Relaxed structures from a DFT study of these cases:
- an As dangling bond (backed by one As, one Ga and one In) with Se in place of the As near the interface of Al2O3 on As-terminated In0.5Ga0.5As(001)
- an As dangling bond (backed by one As, one Ga and one In) near the interface of Al2O3 on As-terminated In0.5Ga0.5As(001)

They can include metastable forms and reference structures, such as a clean host or a free molecule. Learned potentials proposed many of the starting structures, and made any amorphous part.

A periodic cell (Al58As55Ga24H3In24O81Se, charge -1, net moment 1 μB), relaxed in r2SCAN:
246
Lattice="11.849 0 0 0 11.7451 0 -0.5169 -0.4714 31.2563" pbc="T T T"
As 1.012 0.803 0.246
As 7.954 2.081 0.243
As 4.135 4.722 0.217
As 7.927 7.427 0.215
Se 9.841 10.105 0.307
As 10.708 4.885 0.41
H 5.27 5.727 0.376
As 0.684 6.608 0.532
As 3.523 9.376 0.646
In 5.873 8.685 1.48
In 0.026 2.816 1.565
Ga 2.69 11.482 1.617
In 5.738 2.919 1.665
Ga 8.935 5.868 1.817
In 11.519 8.769 1.796
Ga 8.738 11.713 1.752
Ga 2.644 5.785 1.907
As 4.125 1.319 3.034
As 10.147 1.464 3.136
As 7.381 4.373 3.144
As 7.313 10.188 3.137
As 4.226 7.239 3.177
As 1.456 4.176 3.314
As 1.375 10.13 3.26
As 10.084 7.307 3.42
Ga 8.708 2.841 4.604
Ga 2.808 8.666 4.645
In 5.716 11.653 4.593
Ga 2.871 2.752 4.678
In 5.729 5.74 4.684
In 11.703 5.722 4.717
Ga 8.653 8.774 4.721
In 11.629 11.648 4.655
As 1.445 1.322 6.133
As 7.342 1.357 6.085
As 10.045 4.282 6.146
As 4.145 10.179 6.114
As 4.189 4.228 6.172
As 1.462 7.209 6.151
As 7.304 7.253 6.154
As 10.056 10.197 6.174
Ga 8.692 -0.084 7.591
In 5.787 2.784 7.636
In 11.686 2.812 7.577
Ga 2.799 5.721 7.588
Ga 8.688 5.782 7.593
In 5.722 8.721 7.622
In 11.678 8.684 7.595
Ga 2.789 11.607 7.61
As 4.162 1.321 9.099
As 10.077 1.353 9.055
As 1.421 4.285 9.066
As 7.346 4.31 9.091
As 4.139 7.196 9.06
As 10.059 7.23 9.081
As 1.426 10.146 9.089
As 7.345 10.192 9.08
In 11.667 -0.115 10.532
Ga 2.79 2.818 10.522
Ga 8.736 2.834 10.508
In 11.633 5.721 10.533
Ga 2.777 8.634 10.53
Ga 8.701 8.723 10.548
In 5.769 -0.12 10.597
In 5.71 5.751 10.563
As 1.396 1.396 11.987
As 7.381 1.421 12.015
As 10.085 4.222 12.043
As 1.373 7.182 11.999
As 7.314 7.238 12.002
As 4.188 10.064 11.985
As 10.088 10.182 12.035
As 4.133 4.255 12.053
Ga 2.8 -0.145 13.296
Ga 8.665 5.721 13.398
Ga 8.771 -0.007 13.473
In 5.803 2.853 13.549
Ga 2.679 5.683 13.475
In -0.182 8.666 13.498
In -0.16 2.802 13.595
In 5.758 8.653 13.587
As 4.147 1.256 14.785
As 1.434 10.259 14.811
As 4.013 7.127 14.927
As 9.976 7.15 14.869
As 7.423 10.284 14.885
As 10.133 1.352 15.143
As 1.395 4.258 15.138
As 7.327 4.43 15.054
Ga 8.79 8.79 16.309
Ga 2.857 8.87 16.267
In 5.633 -0.194 16.366
Ga 2.791 2.532 16.406
Ga 8.702 2.937 16.466
In 11.529 5.792 16.481
In -0.084 -0.225 16.608
In 5.523 5.732 16.569
As 0.761 7.982 17.499
As 6.591 7.98 17.511
H 8.428 0.334 17.742
As 4.565 3.532 17.75
As 2.122 0.591 17.781
As 7.322 1.373 17.772
As 10.648 9.472 17.923
As 4.675 9.609 17.862
As 9.989 4.517 18.247
H 1.085 7.691 18.951
Al 3.01 3.959 19.435
O 9.615 -0.238 19.749
O 1.408 4.673 19.749
O 6.88 5.901 19.824
Al -0.166 3.758 19.864
Al 6.921 7.85 19.907
O -0.002 1.971 19.967
Al 8.635 5.713 19.978
Al 1.575 1.067 20.077
Al 7.468 1.752 20.202
O 6.947 9.623 20.191
O 4.53 0.36 20.321
O 8.777 7.489 20.402
Al 10.408 1.056 20.509
O 9.138 2.34 20.528
Al 8.342 10.674 20.524
O 2.749 2.5 20.62
O 3.821 5.172 20.557
Al 5.637 10.831 20.634
O 6.096 2.799 20.714
Al 4.494 1.972 20.771
Al 5.475 5.754 20.875
O 7.138 0.173 20.958
Al 2.13 5.851 21.037
O 5.454 7.523 21.082
O 1.145 -0.11 21.28
O 2.635 7.53 21.398
O 11.145 3.883 21.588
O 8.738 4.964 21.608
O 0.386 6.401 21.595
Al 9.852 8.245 21.663
O -0.301 8.903 21.839
O 9.133 9.87 21.885
Al 9.34 3.331 22.023
Al 4.144 8.325 22.01
O 4.744 10.04 22.02
O 10.508 0.742 22.285
O 6.237 5.136 22.403
Al 1.086 7.865 22.384
Al 0.656 10.414 22.374
O 4.403 2.671 22.497
Al 6.178 3.334 22.467
O 1.988 4.78 22.501
O 7.799 2.556 22.649
Al 0.184 5.003 22.632
Al 2.716 3.225 22.782
Al 7.923 5.903 22.93
O 9.294 7.164 22.992
O 1.941 9.406 23.029
Al 9.736 10.834 23.239
Al 11.416 1.844 23.347
O 1.24 2.436 23.31
Al 4.799 10.979 23.587
O 5.89 0.755 23.728
O 10.109 3.006 23.677
O 4.104 7.715 23.709
O 11.415 10.722 23.827
O 8.473 0.018 24.017
Al 7.475 1.477 24.016
O 3.537 0.513 24.12
O 1.234 7.306 24.08
O 7.093 7.071 24.216
O 6.113 3.151 24.31
O 11.442 5.178 24.317
Al 4.638 1.939 24.442
O 8.31 4.854 24.391
O 6.143 10.025 24.382
O 9.063 9.438 24.533
O 3.226 3.301 24.623
Al 8.816 7.715 24.632
Al 2.584 8.569 24.57
Al 5.395 7.176 24.776
O 3.771 9.964 24.848
Al 9.96 4.295 24.914
O -0.02 1.381 25.012
Al 7.724 10.447 24.989
Al 6.682 4.612 25.127
Al 1.523 2.38 25.223
O 5.12 5.472 25.265
Al 0.812 6.099 25.319
Al -0.128 -0.302 25.415
Al 3.026 -0.305 25.679
O 7.892 1.646 25.81
Al 3.603 4.616 25.82
O 2.468 5.892 25.933
O 1.363 10.728 25.944
O 9.578 6.956 25.961
Al 5.327 9.837 26.002
O 0.97 3.673 26.242
O 2.465 1.295 26.284
O 4.94 1.963 26.259
O 5.314 8.079 26.299
O 2.237 8.424 26.326
O 9.857 3.434 26.449
O 10.324 0.022 26.49
Al 9.519 1.642 26.621
O 7.114 10.214 26.617
Al 6.554 2.305 26.778
O 6.819 4.065 26.764
O 0.292 6.711 26.896
O 4.427 11.108 26.875
Al 10.576 7.531 27.272
O 11.147 9.233 27.276
Al 1.14 9.54 27.356
Al 3.5 2.029 27.548
O 3.508 3.848 27.452
Al 2.128 6.96 27.492
Al 1.101 3.652 27.981
Al 5.199 7.593 28.032
Al 10.622 10.798 28.018
O 3.827 6.504 28.243
Al 9.693 3.686 28.31
Al 7.696 9.976 28.296
O 9.378 1.917 28.383
O 6.896 1.979 28.43
Al 6.756 4.832 28.361
O 6.59 6.563 28.356
O 8.428 8.424 28.379
O 0.465 11.119 28.387
O 1.858 2.124 28.608
Al 4.754 11.202 28.649
O 11.353 4.074 28.692
O 1.671 5.283 28.707
O 1.774 8.428 28.669
O 9.029 11.112 28.684
O 8.466 4.884 28.757
O 4.699 9.133 28.762
O 4.456 1.323 28.905
O 10.345 6.717 28.853
Al 3.619 4.874 28.991
O 6.537 11.134 29.03
Al 8.44 6.829 29.13
Al 7.99 0.774 29.23
O 5.419 4.071 29.209
O 2.975 11.018 29.162
Al 1.565 0.453 29.351
Al -0.107 5.687 29.418
Al 3.065 9.258 29.587
Al 5.681 2.336 29.716

A periodic cell (Al58As55Ga24H3In24O81Se), relaxed in r2SCAN:
246
Lattice="11.849 0 0 0 11.7451 0 -0.5169 -0.4714 31.2563" pbc="T T T"
As 0.931 0.752 0.218
As 4.132 4.727 0.205
As 7.953 2.027 0.26
As 8.144 7.782 0.253
As 10.65 4.857 0.401
H 5.239 5.753 0.398
Se 9.635 9.768 0.382
As 0.657 6.546 0.492
As 3.466 9.366 0.64
In 11.808 2.774 1.556
In 5.79 8.735 1.558
Ga 2.651 11.488 1.599
In 5.729 2.945 1.665
Ga 8.569 11.686 1.782
Ga 2.612 5.744 1.895
Ga 9.007 5.953 1.862
In 11.618 8.669 1.857
As 4.107 1.323 3.006
As 10.098 1.394 3.106
As 7.384 4.428 3.103
As 4.183 7.203 3.182
As 7.252 10.168 3.216
As 1.419 4.134 3.292
As 1.375 10.149 3.28
As 10.126 7.315 3.505
In 5.655 -0.064 4.633
Ga 8.689 2.84 4.567
Ga 2.85 2.74 4.671
In 5.716 5.729 4.691
Ga 2.793 8.653 4.66
In 11.595 11.636 4.676
In 11.721 5.668 4.762
Ga 8.646 8.764 4.777
As 1.428 1.312 6.129
As 7.324 1.374 6.075
As 10.023 4.247 6.144
As 4.12 10.165 6.129
As 4.171 4.213 6.163
As 1.454 7.199 6.164
As 7.283 7.238 6.166
As 10.041 10.194 6.204
Ga 8.67 -0.075 7.601
In 5.767 2.781 7.648
In 11.674 2.794 7.591
Ga 2.795 5.712 7.598
Ga 8.672 5.76 7.6
In 5.709 8.717 7.642
In 11.667 8.669 7.619
Ga 2.763 11.598 7.622
As 4.146 1.31 9.099
As 10.062 1.345 9.063
As 1.409 4.279 9.065
As 7.33 4.301 9.097
As 4.129 7.185 9.067
As 10.042 7.21 9.082
As 1.411 10.137 9.098
As 7.331 10.194 9.083
In 11.652 -0.124 10.546
Ga 2.778 2.811 10.526
Ga 8.723 2.829 10.518
In 11.624 5.712 10.545
Ga 2.767 8.626 10.541
In 5.754 -0.125 10.609
In 5.701 5.746 10.578
Ga 8.69 8.717 10.551
As 1.385 1.39 11.988
As 7.37 1.416 12.018
As 10.076 4.214 12.046
As 1.363 7.176 12.003
As 7.306 7.235 12.006
As 4.178 10.054 11.99
As 10.075 10.17 12.038
As 4.123 4.245 12.054
Ga 2.791 -0.151 13.3
Ga 8.659 5.718 13.401
Ga 8.761 -0.013 13.478
Ga 2.672 5.676 13.479
In -0.19 8.662 13.507
In -0.166 2.796 13.602
In 5.795 2.849 13.557
In 5.751 8.648 13.598
As 4.139 1.25 14.785
As 1.427 10.258 14.816
As 4.007 7.119 14.931
As 9.969 7.145 14.871
As 7.415 10.28 14.888
As 10.127 1.344 15.143
As 1.389 4.254 15.138
As 7.321 4.427 15.054
Ga 8.783 8.786 16.312
Ga 2.851 8.865 16.27
In 5.625 -0.197 16.369
Ga 2.785 2.528 16.407
Ga 8.7 2.933 16.464
In 11.526 5.79 16.483
In -0.089 -0.228 16.618
In 5.519 5.726 16.576
As 0.756 7.98 17.499
As 6.586 7.977 17.509
H 8.425 0.33 17.734
As 2.123 0.589 17.783
As 7.319 1.37 17.766
As 4.564 3.519 17.751
As 10.641 9.468 17.926
As 4.669 9.605 17.863
As 9.99 4.512 18.243
H 1.082 7.689 18.951
Al 3.014 3.962 19.436
O 9.617 -0.23 19.74
O 1.412 4.676 19.749
O 6.885 5.903 19.82
Al -0.161 3.76 19.861
Al 6.926 7.853 19.904
O 0.004 1.974 19.964
Al 8.64 5.716 19.971
Al 1.58 1.07 20.079
Al 7.473 1.755 20.194
O 6.95 9.627 20.182
O 4.532 0.365 20.314
O 8.782 7.492 20.395
Al 10.412 1.062 20.501
O 9.142 2.345 20.523
Al 8.344 10.678 20.514
O 2.753 2.508 20.642
O 3.828 5.173 20.556
Al 5.64 10.835 20.624
O 6.105 2.806 20.709
Al 4.505 1.977 20.763
Al 5.482 5.756 20.873
O 7.14 0.177 20.953
Al 2.138 5.852 21.038
O 5.463 7.525 21.082
O 1.153 -0.106 21.281
O 2.644 7.529 21.404
O 11.152 3.88 21.588
O 8.746 4.967 21.602
O 0.395 6.402 21.597
Al 9.858 8.252 21.653
O -0.293 8.906 21.839
O 9.141 9.877 21.877
Al 9.346 3.334 22.019
Al 4.154 8.328 22.008
O 4.749 10.045 22.014
O 10.51 0.75 22.28
O 6.245 5.14 22.404
Al 1.092 7.865 22.385
Al 0.667 10.415 22.369
O 4.419 2.666 22.498
Al 6.187 3.339 22.463
O 1.996 4.774 22.5
O 7.805 2.561 22.647
Al 0.194 5.001 22.628
Al 2.722 3.211 22.754
Al 7.931 5.908 22.92
O 9.301 7.168 22.981
O 1.95 9.408 23.029
Al 9.75 10.855 23.217
Al 11.421 1.851 23.343
O 1.249 2.429 23.311
Al 4.81 10.982 23.579
O 5.904 0.752 23.743
O 10.112 3.012 23.678
O 4.116 7.722 23.713
O 11.425 10.734 23.818
O 8.487 0.026 24.012
Al 7.487 1.484 24.015
O 3.547 0.518 24.116
O 1.245 7.309 24.086
O 7.105 7.074 24.22
O 6.122 3.156 24.312
O -0.392 5.177 24.317
Al 4.649 1.943 24.435
O 8.318 4.86 24.385
O 6.152 10.013 24.369
O 9.076 9.441 24.528
O 3.234 3.3 24.618
Al 8.828 7.719 24.618
Al 2.597 8.574 24.56
Al 5.41 7.189 24.78
O 3.785 9.97 24.847
Al 9.967 4.308 24.907
O -0.024 1.397 25.019
Al 7.734 10.45 24.964
Al 6.69 4.623 25.115
Al 1.534 2.386 25.215
O 5.13 5.484 25.268
Al 0.826 6.095 25.318
Al -0.121 -0.293 25.403
Al 3.035 -0.299 25.671
O 7.912 1.664 25.809
Al 3.616 4.616 25.808
O 2.485 5.896 25.935
O 9.6 6.949 25.939
O 1.371 10.734 25.932
Al 5.34 9.849 25.991
O 0.987 3.676 26.245
O 2.472 1.298 26.285
O 4.956 1.964 26.261
O 5.346 8.089 26.315
O 2.256 8.432 26.319
O 10.331 0.028 26.488
O 9.869 3.456 26.451
Al 9.543 1.66 26.603
O 7.127 10.256 26.599
Al 6.57 2.318 26.772
O 6.827 4.084 26.761
O 0.31 6.707 26.906
O 4.429 11.106 26.88
Al 10.591 7.546 27.241
O 11.163 9.241 27.256
Al 1.154 9.545 27.338
O 3.532 3.85 27.449
Al 3.517 2.03 27.537
Al 2.159 6.974 27.473
Al 1.111 3.648 27.982
Al 5.219 7.611 28.047
Al 10.64 10.805 28
O 3.849 6.516 28.243
Al 9.704 3.701 28.304
O 8.438 8.438 28.313
Al 7.717 9.998 28.263
O 9.394 1.925 28.374
O 6.916 2.004 28.435
Al 6.767 4.839 28.357
O 6.599 6.575 28.439
O 0.483 11.116 28.374
O 1.869 2.126 28.619
Al 4.767 11.206 28.647
O 11.364 4.094 28.692
O 1.695 5.284 28.699
O 1.787 8.434 28.66
O 9.065 11.103 28.721
O 8.476 4.906 28.763
O 10.356 6.743 28.829
O 4.712 9.147 28.785
O 4.469 1.327 28.9
Al 3.629 4.883 28.975
O 6.562 11.15 29.015
Al 8.463 6.856 29.088
Al 8.016 0.785 29.213
O 5.439 4.082 29.226
O 2.989 11.031 29.184
Al 1.565 0.452 29.344
Al -0.071 5.728 29.345
Al 3.068 9.268 29.584
Al 5.686 2.337 29.707

A periodic cell (Al58As55Ga24H3In24O81Se, charge -2), relaxed in r2SCAN:
246
Lattice="11.849 0 0 0 11.7451 0 -0.5169 -0.4714 31.2563" pbc="T T T"
As 7.552 6.886 0.038
As 7.959 2.096 0.234
As 4.125 4.687 0.221
As 1.106 0.851 0.281
H 5.315 5.664 0.289
Se 9.972 10.277 0.253
As 10.832 5 0.436
As 0.807 6.727 0.567
As 3.656 9.433 0.662
In 6.045 8.635 1.365
In 0.11 2.877 1.547
Ga 2.784 11.519 1.624
Ga 8.818 0.018 1.728
In 5.777 2.957 1.672
Ga 8.921 5.916 1.751
In 11.527 8.866 1.76
Ga 2.724 5.828 1.932
As 4.181 1.357 3.06
As 10.206 1.528 3.129
As 7.378 10.205 3.085
As 7.442 4.381 3.157
As 4.311 7.299 3.154
As 1.431 10.16 3.244
As 1.507 4.223 3.327
As 10.091 7.357 3.354
In 11.681 -0.061 4.622
Ga 8.748 2.859 4.61
Ga 2.857 8.685 4.62
In 5.778 11.65 4.559
Ga 2.913 2.784 4.686
In 5.777 5.768 4.658
In 11.711 5.777 4.666
Ga 8.692 8.815 4.69
As 1.482 1.348 6.133
As 7.384 1.36 6.081
As 10.084 4.325 6.137
As 1.49 7.233 6.126
As 7.351 7.282 6.14
As 4.189 10.203 6.101
As 4.236 4.266 6.17
As 10.102 10.231 6.154
Ga 8.735 -0.069 7.582
In 5.826 2.801 7.615
In 11.718 2.844 7.558
Ga 2.826 5.747 7.569
Ga 8.724 5.814 7.582
In 5.76 8.739 7.602
In 11.716 8.712 7.569
Ga 2.83 11.629 7.594
As 10.111 1.381 9.047
As 4.167 7.221 9.048
As 4.197 1.347 9.092
As 1.454 4.308 9.06
As 7.38 4.331 9.081
As 10.096 7.261 9.074
As 1.46 10.168 9.079
As 7.38 10.209 9.073
In -0.152 -0.094 10.518
Ga 2.818 2.839 10.512
Ga 8.763 2.855 10.499
In 11.661 5.74 10.519
In 5.735 5.767 10.545
Ga 2.805 8.656 10.518
Ga 8.732 8.742 10.54
In 5.8 -0.101 10.581
As 1.42 1.416 11.983
As 7.406 1.439 12.01
As 10.11 4.245 12.038
As 4.158 4.277 12.049
As 1.399 7.199 11.991
As 7.339 7.253 11.994
As 4.215 10.087 11.978
As 10.115 10.205 12.031
Ga 2.822 -0.128 13.289
Ga 8.683 5.736 13.393
Ga 8.791 0.009 13.469
In 5.822 2.867 13.541
Ga 2.697 5.7 13.469
In -0.162 8.678 13.487
In -0.142 2.819 13.588
In 5.781 8.67 13.573
As 4.165 1.271 14.784
As 1.453 10.272 14.802
As 4.032 7.148 14.917
As 9.994 7.165 14.867
As 7.442 10.297 14.883
As 10.145 1.372 15.142
As 1.409 4.273 15.137
As 7.342 4.443 15.052
Ga 8.806 8.804 16.31
Ga 2.873 8.884 16.26
In 5.651 -0.182 16.362
Ga 2.805 2.546 16.404
Ga 8.71 2.952 16.471
In 11.538 5.801 16.484
In -0.072 -0.215 16.593
In 5.532 5.747 16.558
As 0.775 7.995 17.493
As 6.605 7.99 17.514
As 4.568 3.558 17.747
H 8.434 0.353 17.753
As 2.124 0.601 17.775
As 7.325 1.389 17.778
As 10.665 9.486 17.923
As 4.689 9.621 17.859
As 9.986 4.528 18.252
H 1.103 7.711 18.947
Al 3.002 3.952 19.433
O 1.397 4.665 19.748
O 9.602 -0.25 19.757
O 6.867 5.897 19.827
Al -0.177 3.752 19.868
Al 6.908 7.844 19.914
O -0.018 1.963 19.967
Al 8.622 5.708 19.99
Al 1.561 1.06 20.071
Al 7.449 1.75 20.216
O 6.935 9.614 20.206
O 4.513 0.348 20.336
O 8.764 7.482 20.411
Al 10.395 1.046 20.518
O 9.124 2.332 20.534
Al 8.328 10.667 20.536
O 2.74 2.486 20.59
O 3.805 5.166 20.56
Al 5.623 10.821 20.645
O 6.07 2.786 20.727
Al 4.47 1.957 20.795
Al 5.459 5.747 20.877
O 7.123 0.166 20.96
Al 2.113 5.843 21.037
O 5.434 7.516 21.08
O 1.126 -0.121 21.273
O 2.615 7.525 21.393
O 11.127 3.882 21.587
O 8.719 4.958 21.619
O 0.368 6.395 21.592
Al 9.832 8.234 21.679
O -0.322 8.895 21.84
O 9.115 9.859 21.897
Al 9.323 3.324 22.03
Al 4.123 8.316 22.015
O 4.728 10.028 22.028
O 10.496 0.731 22.291
O 6.217 5.128 22.403
Al 1.068 7.86 22.384
Al 0.633 10.408 22.376
O 4.371 2.676 22.505
Al 6.156 3.328 22.481
O 1.968 4.78 22.505
Al 0.163 5.001 22.636
O 7.779 2.547 22.654
Al 2.697 3.237 22.826
Al 7.899 5.893 22.947
O 9.274 7.155 23.007
O 1.919 9.399 23.03
O 1.218 2.435 23.316
Al 9.709 10.809 23.264
Al 11.398 1.832 23.355
Al 4.775 10.972 23.596
O 5.862 0.756 23.713
O 10.093 2.998 23.676
O 4.078 7.696 23.705
O 11.393 10.704 23.834
O 8.448 0.006 24.028
Al 7.448 1.466 24.024
O 3.517 0.504 24.127
O 1.21 7.298 24.077
O 7.069 7.065 24.219
O 6.095 3.143 24.318
O 11.413 5.175 24.316
O 8.286 4.842 24.404
O 6.121 10.039 24.398
Al 4.616 1.929 24.458
O 9.038 9.428 24.541
O 3.204 3.295 24.637
Al 2.557 8.555 24.584
Al 8.793 7.702 24.653
Al 5.366 7.15 24.774
O 3.742 9.95 24.848
Al 9.941 4.28 24.92
O -0.034 1.356 25.01
Al 7.703 10.437 25.017
Al 1.493 2.364 25.238
Al 6.665 4.593 25.164
O 5.098 5.45 25.27
Al 0.779 6.102 25.325
Al -0.149 -0.323 25.427
Al 3.005 -0.32 25.688
O 7.851 1.617 25.821
Al 3.575 4.611 25.839
O 2.433 5.88 25.933
O 9.553 6.95 25.982
Al 5.3 9.816 26.011
O 1.342 10.713 25.96
O 0.927 3.658 26.239
O 2.445 1.281 26.284
O 4.914 1.96 26.268
O 5.254 8.061 26.278
O 2.202 8.406 26.339
O 9.828 3.398 26.437
O 10.298 -0.001 26.49
Al 9.479 1.609 26.63
O 7.092 10.15 26.637
Al 6.525 2.293 26.802
O 6.808 4.043 26.794
O 0.256 6.704 26.894
O 4.416 11.104 26.868
Al 10.541 7.508 27.318
O 11.121 9.214 27.3
Al 1.115 9.526 27.38
O 3.451 3.831 27.453
Al 2.074 6.934 27.521
Al 3.467 2.015 27.561
Al 1.072 3.643 27.981
Al 5.154 7.56 28.008
Al 10.59 10.777 28.036
O 3.78 6.479 28.248
Al 9.662 3.661 28.292
O 6.562 6.556 28.25
Al 7.668 9.929 28.326
O 6.856 1.932 28.442
O 9.342 1.895 28.383
Al 6.734 4.84 28.404
O 8.44 8.395 28.435
O 0.428 11.115 28.403
O 1.826 2.106 28.595
Al 4.727 11.177 28.649
O 11.319 4.03 28.688
O 1.626 5.259 28.728
O 1.746 8.412 28.69
O 4.669 9.11 28.731
O 8.985 11.097 28.66
O 8.457 4.857 28.759
O 4.422 1.295 28.913
O 10.34 6.688 28.9
Al 3.585 4.848 29.005
O 6.505 11.095 29.046
O 2.938 10.988 29.126
Al 7.95 0.741 29.241
O 5.366 4.029 29.169
Al 8.443 6.812 29.226
Al 1.551 0.443 29.351
Al -0.176 5.608 29.521
Al 3.05 9.238 29.592
Al 5.644 2.319 29.726

A periodic cell (Al58As55Ga24H3In24O81Se, charge -1, net moment 1 μB), relaxed in r2SCAN:
246
Lattice="11.849 0 0 0 11.7451 0 -0.5169 -0.4714 31.2563" pbc="T T T"
As 7.578 6.931 0.049
As 7.985 2.114 0.229
As 4.131 4.687 0.206
H 5.313 5.667 0.286
Se 10.514 10.694 0.31
As 1.265 1.019 0.362
As 10.766 4.959 0.415
As 0.764 6.658 0.537
As 3.617 9.385 0.647
In 6.014 8.613 1.37
Ga 8.844 0.067 1.706
In 11.801 2.914 1.687
In 5.788 2.961 1.661
Ga 2.804 11.42 1.72
Ga 8.903 5.91 1.759
In 11.592 8.816 1.771
Ga 2.714 5.809 1.91
As 4.19 1.347 3.045
As 7.422 10.201 3.02
As 10.166 1.502 3.22
As 7.435 4.382 3.168
As 4.301 7.276 3.155
As 1.516 4.221 3.335
As 10.092 7.36 3.34
As 1.432 10.119 3.31
In 5.825 11.649 4.53
Ga 2.917 2.768 4.693
Ga 8.732 2.891 4.662
In 5.776 5.766 4.674
In 11.725 5.796 4.676
Ga 2.9 8.671 4.66
Ga 8.705 8.82 4.684
In 11.693 11.668 4.677
As 1.494 1.348 6.148
As 7.381 1.362 6.093
As 10.099 4.346 6.149
As 1.505 7.235 6.142
As 7.359 7.291 6.132
As 4.234 10.211 6.095
As 4.237 4.255 6.17
As 10.098 10.217 6.172
Ga 8.736 -0.07 7.598
In -0.125 2.85 7.574
In 5.823 2.798 7.634
Ga 2.831 5.738 7.582
Ga 8.73 5.827 7.593
In -0.126 8.705 7.593
In 5.779 8.74 7.618
Ga 2.856 11.625 7.599
As 10.117 1.381 9.049
As 4.178 7.218 9.046
As 4.203 1.342 9.105
As 1.46 4.308 9.071
As 7.386 4.335 9.078
As 10.101 7.26 9.088
As 1.476 10.17 9.077
As 7.388 10.21 9.088
In -0.141 -0.095 10.522
Ga 2.823 2.836 10.525
Ga 8.768 2.857 10.504
In 11.666 5.739 10.537
Ga 2.815 8.652 10.523
In 5.807 -0.104 10.601
In 5.743 5.767 10.554
Ga 8.741 8.745 10.557
As 1.425 1.413 11.988
As 7.413 1.442 12.015
As 10.113 4.241 12.044
As 1.407 7.203 11.996
As 7.344 7.253 12
As 4.22 10.08 11.985
As 10.127 10.206 12.035
As 4.165 4.275 12.051
Ga 2.826 -0.133 13.295
Ga 8.687 5.736 13.401
Ga 8.8 0.01 13.475
In 5.826 2.867 13.549
Ga 2.704 5.699 13.474
In -0.154 8.68 13.499
In -0.139 2.814 13.596
In 5.786 8.663 13.586
As 4.167 1.27 14.786
As 1.46 10.274 14.813
As 4.038 7.14 14.927
As 10.001 7.165 14.87
As 7.449 10.295 14.883
As 10.152 1.368 15.148
As 1.414 4.273 15.137
As 7.345 4.443 15.056
Ga 8.814 8.804 16.314
Ga 2.877 8.878 16.268
In 5.655 -0.185 16.361
Ga 2.805 2.544 16.405
Ga 8.715 2.951 16.472
In 11.543 5.799 16.488
In -0.067 -0.215 16.608
In 5.537 5.74 16.575
As 0.781 7.991 17.498
As 6.61 7.989 17.513
H 8.438 0.348 17.747
As 2.133 0.608 17.789
As 7.329 1.385 17.77
As 4.568 3.541 17.759
As 10.67 9.482 17.93
As 4.695 9.621 17.861
As 9.985 4.522 18.245
H 1.111 7.706 18.951
Al 2.995 3.947 19.438
O 1.39 4.657 19.745
O 9.59 -0.261 19.754
O 6.862 5.892 19.823
Al -0.184 3.739 19.862
Al 6.903 7.839 19.913
O -0.023 1.95 19.97
Al 8.617 5.704 19.981
Al 1.558 1.052 20.087
Al 7.447 1.743 20.205
O 6.924 9.607 20.208
O 4.498 0.349 20.331
O 8.759 7.477 20.409
Al 10.387 1.033 20.513
O 9.121 2.322 20.527
Al 8.315 10.661 20.537
O 2.728 2.495 20.645
O 3.799 5.161 20.561
Al 5.607 10.816 20.631
O 6.075 2.789 20.717
Al 4.476 1.959 20.784
Al 5.456 5.74 20.875
O 7.108 0.163 20.952
Al 2.106 5.839 21.036
O 5.43 7.509 21.079
O 1.125 -0.131 21.284
O 2.609 7.52 21.397
O 11.12 3.872 21.58
O 8.716 4.951 21.61
O 0.361 6.39 21.587
Al 9.824 8.231 21.675
O -0.331 8.889 21.848
O 9.104 9.854 21.898
Al 9.318 3.316 22.019
Al 4.12 8.31 22.009
O 4.715 10.026 22.021
O 10.487 0.713 22.287
O 6.217 5.124 22.402
Al 1.059 7.849 22.388
Al 0.624 10.399 22.381
O 4.386 2.661 22.505
Al 6.159 3.324 22.474
O 1.958 4.763 22.496
O 7.776 2.538 22.647
Al 0.156 4.992 22.624
Al 2.687 3.204 22.759
Al 7.9 5.888 22.936
O 9.267 7.152 23.005
O 1.904 9.388 23.043
Al 11.392 1.818 23.346
O 1.213 2.414 23.301
Al 9.703 10.809 23.26
Al 4.766 10.968 23.589
O 5.858 0.745 23.725
O 10.086 2.982 23.667
O 4.076 7.697 23.705
O 11.387 10.704 23.842
O 8.441 0.002 24.029
Al 7.444 1.463 24.02
O 3.507 0.501 24.122
O 1.214 7.271 24.078
O 7.064 7.051 24.224
O 6.099 3.138 24.317
O 11.407 5.162 24.306
Al 4.609 1.931 24.439
O 8.291 4.838 24.392
O 6.107 10.024 24.394
O 9.026 9.425 24.546
O 3.194 3.288 24.614
Al 8.783 7.7 24.647
Al 2.555 8.54 24.574
Al 5.362 7.15 24.774
Al 9.938 4.265 24.902
O 3.728 9.95 24.851
O -0.045 1.368 25.014
Al 7.688 10.433 25.01
Al 6.667 4.6 25.143
Al 1.497 2.375 25.21
O 5.096 5.447 25.264
Al 0.794 6.055 25.318
Al -0.157 -0.313 25.426
Al 2.991 -0.316 25.682
O 7.854 1.62 25.819
Al 3.577 4.597 25.816
O 2.455 5.884 25.932
O 9.534 6.955 25.987
Al 5.282 9.82 26.005
O 1.326 10.731 25.993
O 0.938 3.682 26.215
O 2.433 1.29 26.277
O 4.907 1.967 26.262
O 5.25 8.064 26.281
O 2.191 8.41 26.33
O 9.835 3.401 26.432
O 10.296 -0.002 26.498
Al 9.483 1.615 26.623
O 7.071 10.169 26.635
Al 6.523 2.303 26.782
O 6.81 4.053 26.777
O 0.268 6.681 26.886
O 4.396 11.109 26.871
Al 10.564 7.493 27.285
O 11.114 9.204 27.29
O 3.436 3.829 27.447
Al 1.101 9.512 27.369
Al 3.47 2.015 27.541
Al 2.096 6.939 27.495
Al 1.08 3.649 27.96
Al 5.168 7.571 28.011
Al 10.561 10.76 28.028
O 3.792 6.49 28.248
Al 9.666 3.673 28.282
O 6.576 6.563 28.253
Al 7.633 9.961 28.326
O 9.339 1.907 28.378
O 6.846 1.956 28.433
Al 6.739 4.842 28.382
O 8.39 8.438 28.504
O 0.386 11.096 28.451
O 1.802 2.097 28.594
Al 4.714 11.192 28.646
O 11.327 4.05 28.674
O 1.638 5.266 28.713
O 1.743 8.409 28.68
O 4.666 9.121 28.736
O 8.966 11.111 28.665
O 8.457 4.865 28.753
O 4.406 1.309 28.913
O 10.333 6.704 28.875
Al 3.592 4.857 28.988
O 2.924 10.997 29.141
O 6.485 11.128 29.053
Al 7.953 0.773 29.223
O 5.367 4.048 29.158
Al 8.422 6.824 29.202
Al 1.529 0.431 29.308
Al -0.146 5.645 29.452
Al 3.043 9.238 29.581
Al 5.633 2.336 29.71
